DFT results

[rev-vdW-DF2] bilayer of α-In2Se3-type Ga2S3 (fourfold side down) in AbBcA AcCbA stacking, sites lettered from the bottom, anions in capitals (remark: not checked against measurements; sensitive to the choice of valence shells): energy relative to AbBcA BaAcB stacking = 69.58 meV per unit cell, interlayer spacing between the facing atomic planes = 3.747 Å